DFT results

Compound, Space group, Method, Remark, Result, experiment
chalcopyrite zinc germanium diarsenide, "I4̄2d, #122", HSE06, -, calculated E_g^dir 1.12 eV; calculated E_g^SOC 1.03 eV, "band gap 1.16 eV (thermal gap, extrapolated to 0 K, conductivity), band gap 1.15 eV"
MgNiIr, "Imma, #74", r2SCAN, -, bulk modulus 176 GPa, -
Ca₅ZnO₆, "C2/m, #12", r2SCAN, -, V/N 13 A^3/atom, -
YFeGe₂O₇, "P2₁/c, #14", r2SCAN+U, -, mass density 5.00 g/cc; energy above the lowest-energy combination of other phases 31 meV/atom, -
Mg₈Hg₂₂BeRhSe₃₂, "P1, #1", r2SCAN+rVV10, -, mass density 6.82 g/cc; energy above the lowest-energy combination of other phases 71 meV/atom; cohesive energy (E_coh) 2.50 eV atom⁻¹; density of states at the Fermi level 0.00 per eV per atom, -
AlHfTe, P4/nmm, r2SCAN, -, bulk modulus 91 GPa, -
Cd₄Te₃S(100), "Pmm2, #25", r2SCAN+rVV10, -, surface energy γ 0.4 J/m2, -
PrPaO₄, "I4₁/amd, #141", r2SCAN, 4f moments left out, magnetic moment 0.0 μB/atom, -
Sc3Co4Al8, Fm-3m, r2SCAN, -, magnetic moment 0.1 μB/atom, -
CuZr2N2S2, R3m, r2SCAN, -, ΔE_f -1.4 eV atom⁻¹, -
MgW₂N₄, "R3̄m, #166", r2SCAN, -, rigidity modulus 225 GPa; tensile modulus 543 GPa, -
Sr2GaRuO6, I4/m, HSE06, -, calculated band gap 2.3 eV, -